According to DFT-r2SCAN, Li4 Np1 S5 [No. 87] has a mean atomic volume of 18.1 Å³/atom. According to DFT-r2SCAN, Cr1 Cs1 H3 [No. 194] has a mean atomic volume of 18.4 Å³/atom. According to DFT-r2SCAN, Mn1 Zr4 [No. 87] has a mean atomic volume of 21.1 Å³/atom. According to DFT-r2SCAN, Ag3 Ca1 Y2 [No. 123] has a mean atomic volume of 24.2 Å³/atom.